When interstitial nitrogen beneath the stepped Rh(211) surface (1.4 N atoms/nm², lowest-energy site within 2.15 Å below the surface) is calculated with rev-vdW-DF2, the Δz of N from the topmost clean-surface atoms (positive outward) is -0.86 angstrom, the closest nitrogen–rhodium contact distance is 1.82 angstrom and the QTAIM charge of N is -0.71 e.